Computed values

Sn2HfS2Te3Se in P1, No. 1 | LDA | density of states N(E) averaged over approximately E_F ± 0.4 eV: 0.401 states/eV per atom
Sn2Pb3Se5, (010)-oriented film, about 9 Å thick ({100} on the underlying cubic axes), with Mg for the outermost Sn | LDA | ionization potential (IP): 4.70 eV
Ni4IrLa2Sb3 in P-4m2, No. 115 | PBEsol | density of states N(E) averaged over approximately E_F ± 0.4 eV: 0.893 states/eV per atom
InZnNO in Pca2_1, No. 29 | mBEEF (remark: doubtful: it includes the strain energy of another functional's geometry) | heat of formation: -0.77 eV atom⁻¹
ZrBrCl in R3m, No. 160, 2D sheet, 2 layers | PET-OMat-S+D3(BJ) (machine-learned potential) | cleavage energy E_cl: 0.32 J/m²
Ti3Te in Pm-3m, No. 221, (111) surface plane, 9.4 Å film | mBEEF | WF: 3.89 eV
HfMg2O4 in C2/m, No. 12, (100) surface plane, 5.3 Å film | PBEsol | calculated electronic band gap: 3.99 eV
BiAuO2, (001)-oriented film, about 12 Å thick (on the ordered crystal's own axes) | r2SCAN | calculated electronic band gap: 1.70 eV